tetragonal ZrGaGe [No. 141], (001) facet, slab: large; RPBE; Ead of O using RPBE -0.159 eV
rhombohedral Hf2CN [No. 166], (10-14) facet; RPBE; Ead of O using RPBE 0.172 eV
monoclinic Cu2Te [No. 12], (001) facet; RPBE; Ead of O using RPBE 2.619 eV; ΔE_ads(OOH) at the RPBE level 4.57 eV; relative adsorption energy Ead(O) − Ead(OOH) at the RPBE level -1.95 eV
monoclinic Pd5S2 [No. 15], (100) facet; RPBE; Ead of O using RPBE 1.51 eV; ΔE_ads(OH) at the RPBE level 1.02 eV; relative adsorption energy Ead(O) − Ead(OH) at the RPBE level 0.50 eV
rock-salt HfC [No. 225], (100) facet; RPBE; Ead of O using RPBE 0.126 eV
orthorhombic Fe3B, (111) facet, slab: large; RPBE; Ead of O using RPBE -0.967 eV
orthorhombic Ca4PtCu3 [No. 25], (001) facet; RPBE; Ead of O using RPBE -1.11 eV; ΔE_ads(CO) at the RPBE level -0.68 eV; relative adsorption energy Ead(O) − Ead(CO) at the RPBE level -0.43 eV
NdRh3Sb2 [C2/m]; RPBE (remark: −0.03 eV on another face); Ead of O using RPBE -0.60 eV
monoclinic CuGeSiP3 [No. 8], (010) facet; RPBE; Ead of O using RPBE 0.22 eV
cubic SrRh4As12 [No. 204], (100) facet; RPBE; Ead of O using RPBE 0.23 eV; ΔE_ads(CO) at the RPBE level -0.91 eV; relative adsorption energy Ead(O) − Ead(CO) at the RPBE level 1.13 eV
L12 Cu3Al [No. 221], (111) facet; RPBE; Ead of O using RPBE 0.09 eV; ΔE_ads(CO) at the RPBE level -0.38 eV; relative adsorption energy Ead(O) − Ead(CO) at the RPBE level 0.47 eV
Sr2Pd7 [R-3m], (0001) surface; RPBE; Ead of O using RPBE 0.65 eV; Ead of C using RPBE 2.30 eV; RPBE adsorption energy of C relative to that of O 1.651 eV
hexagonal ZrBeB [No. 194], (10-12) facet, slab: large; RPBE; Ead of O using RPBE -2.804 eV
tetragonal Pd4Se [No. 114]; RPBE; Ead of O using RPBE 1.48 eV; Ead of C using RPBE 2.31 eV; RPBE adsorption energy of C relative to that of O 0.832 eV
tetragonal Fe4Co5 [No. 139], (110) facet, slab: large; RPBE; Ead of O using RPBE -0.379 eV
Y4C5 [Pbam], (110) surface; RPBE; Ead of O using RPBE -2.88 eV